Simulation summary

crystal, symmetry, method, shear modulus [GPa], Young's modulus [GPa]
Ni5La2B4, "C2/m, #12", r2SCAN, 69, 179
Tc6N, "P-31m, #162", r2SCAN, 150, 390
Tl2Cd2BaK, "P6_3/mmc, #194", r2SCAN, 10, 25
Tc3N2, R-3m, r2SCAN, 176, 456